{"formula": "CrMnFe2N", "sg": "P4/mmm", "xc": "r2SCAN + spin-orbit coupling", "orbital moment of Mn for c-axis magnetisation [μ_B]": 0.008, "orbital moment of Fe for c-axis magnetisation [μ_B]": 0.049, "orbital magnetic moment of manganese with spins along the a axis [μ_B]": 0.013}